Simulation summary

When the reaction Cl* + Hf(MeCp)2Me(OMe) → Me* + Hf(MeCp)2Cl(OMe) (Hf(MeCp)2Me(OMe) = methoxo(methyl)bis(methylcyclopentadienyl)hafnium) on monoclinic HfO2(-111) chlorinated to 2.3 Cl/nm² at terminal sites and 6.9 Cl/nm² at bridging sites (1.31 nm² cell, gas at 10 Pa) is calculated with transition-state theory on optB88-vdW//r²SCAN+rVV10 (remark: not checked against measurements; includes the strain of a crowded layer), the Arrhenius activation energy for desorption of the gaseous product at 250 °C is 0.72 eV and the log10 of the desorption rate constant of the gaseous product in s⁻¹ at 250 °C is 11.0.
We ran transition-state theory on rev-vdW-DF2//r²SCAN+rVV10 on the reaction O-H* + Mo(MeCp)(CO)2(NO) → O-Mo(CO)2(NO)* + MeCpH (Mo(MeCp)(CO)2(NO) = dicarbonyl(methylcyclopentadienyl)(nitrosyl)molybdenum) at a full inhibitor layer of (dimethylamino)trimethylsilane (bound by SiMe3(NMe2) + H* → SiC3H9* + C2H7N; 2.8 per nm²), less one molecule per cell, on amorphous SiO2 with 4.1 OH per nm² (1.45 nm² cell, gas at 10 Pa) (remark: not checked against measurements; includes a rearrangement of the surface; one patch of a glass that a learned potential made; the slab has a lower form; with estimated vibrations) and found that its Arrhenius activation energy for desorption of the gaseous product at 250 °C is 0.63 eV and its log10 of the desorption rate constant of the gaseous product in s⁻¹ at 250 °C is 11.5.